{"formula": "(101)-oriented α-cristobalite SiO2 with a single-silanol surface concentration of 4.9 × 10¹⁴ cm⁻²", "case": "N atom (in a molecule with no bond to the surface; bonded to C and W; one of 2 alike) of intact adsorbed W(NtBu)2(NMe2)2, θ = 0.61 nm⁻²", "xc": "HSE06 ΔSCF on r2SCAN+rVV10 geometries", "remark": "not checked against measurements", "core-level N 1s binding-energy shift (relative to N bonded to C and W in gaseous W(NtBu)2(NMe2)2) [eV]": 0.64}
{"formula": "β-Si3N4(0001) with 6.0 NH2 and 6.0 NH per nm²", "case": "band of the bend of NH bonded to Hf and Si (one mode per cell) at the reacting site after the step N-H* + N-HfCl3* → (N)2HfCl2* + HCl (earlier: HfCl4 binds at N-H and loses Cl as HCl), 1.5 nm² cell", "xc": "r2SCAN+rVV10", "remark": "such values missed their lab check in r2SCAN+rVV10; the product may have lower forms", "harmonic wavenumber [cm-1]": 1059}
{"formula": "amorphous InGaZnO_x (In/Ga/Zn molar ratio 10/1/1)", "case": "In atom (bonded to 5 O; to 4 O without the defect; 3.14 Å from the defect) at an O vacancy with one H 2.3 Å away (charge -1; as H on metal; the missing O was bonded to 3 In; the metals nearest to the vacant site are In at 1.5 Å, In at 1.9 Å, In at 2.3 Å, In at 3.1 Å and In at 3.5 Å)", "xc": "r2SCAN", "remark": "not checked against measurements; a learned potential made the glass; it may ionize in a larger cell; metals trap two of the electrons, and in HSE06 such forms are almost never as stable as charge +1; without the cell's charged background, about 0.2 eV higher per unit of positive charge; with the core hole its sign may differ", "initial-state In 1s binding-energy shift (relative to its element's mean in the defect-free film) [eV]": -0.21, "initial-state In 1s binding-energy shift (relative to the same atom without the defect) [eV]": -0.13}
{"formula": "La-doped tetragonal (P42/nmc) Hf0.5Zr0.5O2 with La on 12.5% of cation sites and compensating vacancies on 3.12% of O sites", "case": "lattice-matched to the polar phase's (001) plane under -2% biaxial strain, own minimum-energy orientation, cation disorder from a single Hf14Zr14La4O62 SQS", "xc": "LDA", "remark": "the same calculation in r2SCAN+rVV10 missed its lab check; the tetragonal cell is distorted, and is tetragonal only on average", "energy relative to the monoclinic film [meV per formula unit]": -65.3}
{"formula": "amorphous gallium zinc oxide with an atomic Ga:Zn ratio of 2:1", "case": "O atom (bonded to 3 Ga; 3.51 Å from the defect) at interstitial H (charge +1; as a hydroxyl; nearest metals Ga at 2.4 Å, Zn at 2.5 Å, Zn at 2.6 Å, Ga at 2.8 Å and Ga at 3.1 Å)", "xc": "HSE06 on r2SCAN geometries", "remark": "such values missed their lab check; a learned potential made the glass", "quadrupole coupling C_Q of ¹⁷O [MHz]": 5.68}
{"formula": "monoclinic HfO2", "sg": "P21/c", "case": "C on O's site next to Nb on Hf's site, charge 0, spin 1/2, on the O site with 4 Hf at a mean 2.20 Å, about C1 symmetry, nucleus: Nb with 6 O at 1.95 to 2.30 Å and 1 C at 2.00 Å, part of the defect, 2.0 Å from the atom with the most spin", "xc": "r2SCAN on HSE06 geometries", "remark": "transition-metal guests' couplings missed their lab check; this charge is never the stable one; in a test radical the isotropic part was over 25% off the all-electron value", "isotropic ⁹³Nb hyperfine coupling a [MHz]": -47.1, "axial ⁹³Nb hyperfine coupling b (A∥ = a + 2b) [MHz]": 5.15}
{"formula": "XeF2 adsorbed on hydroxylated β-Ga2O3(010) with 5.8 terminal OH and 5.8 bridging OH per nm²", "case": "molecularly adsorbed at 0.73 per nm²", "xc": "r2SCAN+rVV10", "remark": "at best metastable, as a reacted form is lower in r2SCAN+rVV10", "shortest bond from adsorbate F to surface Ga [Å]": 2.18, "shortest hydrogen bond (O-H···F, from the surface's H to the acceptor) [Å]": 2.03, "largest change in Xe-F bond length on adsorption [Å]": 0.081}
{"formula": "amorphous solid Ir54Ta36N10", "case": "generated by melt quenching", "xc": "r2SCAN on PBEsol geometries", "remark": "a learned potential made the glass", "density of states at the Fermi level [states/(eV atom)]": 0.51}
{"formula": "CoAl", "sg": "Pm-3m", "case": "Ar interstitial, at 1 bar Ar, assuming no compound formation", "xc": "PBEsol on rescaled r2SCAN geometries", "remark": "not checked against measurements; run without spin, though r2SCAN would give the crystal moments; the small cell strains the interstitial, raising its energy", "log10 of the solubility in Ar atoms per host atom (100 °C)": -179.0, "log10 of the solubility in Ar atoms per host atom (400 °C)": -102.1, "log10 of the solubility in Ar atoms per host atom (800 °C)": -66.5}
{"formula": "amorphous indium zinc oxide with an atomic In:Zn ratio of 1:2", "case": "Zn atom (with a share of the trapped electrons; neighbours O at 1.87, 2.04 and 2.07 Å; nearest metal Zn at 2.41 Å; 1.91 Å from the defect) at an O vacancy with one H 2.9 Å away (charge -1; as H on metal; the missing O was bonded to 1 In and 3 Zn; the metals nearest to the vacant site are Zn at 1.5 Å, Zn at 1.6 Å, Zn at 1.9 Å, In at 2.7 Å and In at 2.9 Å)", "xc": "LAK ΔSCF on r2SCAN geometries", "remark": "not checked against measurements; a learned potential made the glass; metals trap two of the electrons, and in HSE06 such forms are almost never as stable as charge +1; without the cell's charged background, about 0.2 eV higher per unit of positive charge", "core-level Zn 2p binding-energy shift (relative to its element's mean in the defect-free film) [eV]": 0.13}
{"formula": "wurtzite AlN", "case": "pair made of Hf at the Al position and Sc at the Al position, charge -1, spin 1, about Cs symmetry, nucleus: Sc with 4 N at 2.09 to 2.15 Å, part of the defect, 2.79 Å from the atom with the most spin", "xc": "DD-PBE0 on HSE06 geometries", "net spin on the atom (in its Voronoi cell) [electrons]": 0.554}
{"formula": "amorphous InGaZnO_x (In/Ga/Zn molar ratio 4/1/1)", "case": "In atom (with a share of the trapped electrons; neighbours O at 2.09, 2.13 and 2.16 Å; nearest metal In at 2.85 Å; 2.69 Å from the defect) at interstitial H (charge -1; as a hydroxyl; nearest metals Ga at 2.4 Å, In at 2.7 Å, In at 2.7 Å, In at 2.9 Å and In at 3.1 Å)", "xc": "LAK ΔSCF on r2SCAN geometries", "remark": "not checked against measurements; a learned potential made the glass; metals trap two of the electrons, and in HSE06 such forms are almost never as stable as charge +1; includes a lasting rearrangement of the glass; without the cell's charged background, about 0.2 eV higher per unit of positive charge", "core-level In 3d binding-energy shift (relative to its element's mean in the defect-free film) [eV]": 0.58}
{"formula": "Al2SbAs", "sg": "P-4m2", "case": "Si at the As position, ordered phase of the alloy", "xc": "DD-RSH-CAM", "remark": "spin-orbit coupling matters here, and is left out; may be too deep; this method missed its lab check", "transition level above valence band (0/-1) [eV]": 0.26, "transition level below conduction band (0/-1) [eV]": 1.16}
{"formula": "argutite (GeO2)", "case": "pair made of Al at the Ge position and Si at the Ge position, charge -1, C2v symmetry, atom: the defect's Si, with 6 O as neighbours", "xc": "RPBE at r2SCAN's lattice", "single-atom (Einstein) wavenumber (stiffest axis, with all other atoms held) [cm-1]": 569}
{"formula": "amorphous InGaZnO_x (In/Ga/Zn molar ratio 2/1/2)", "case": "O atom (bonded to 3 In; 3.60 Å from the defect) at two interstitial H from a split H2 (charge 0; as one H on metal and a hydroxyl; the metals nearest to either H are Zn at 1.6 Å, In at 2.7 Å, In at 2.8 Å, Zn at 2.8 Å and In at 3.1 Å)", "xc": "LAK on r2SCAN geometries", "remark": "such values missed their lab check; a learned potential made the glass", "quadrupole coupling C_Q of ¹⁷O [MHz]": 2.82}
{"formula": "bare ruthenium (0001) substrate", "case": "band of the O-C stretch of CH3 bonded to O (one mode per cell) at the reacting site before the step OMe* → O* + CH3* (earlier: OMe is adsorbed alone), 1.0 nm² surface cell", "xc": "rev-vdW-DF2", "remark": "not checked against measurements", "infrared intensity (per cell, field normal to the surface) [km/mol]": 50}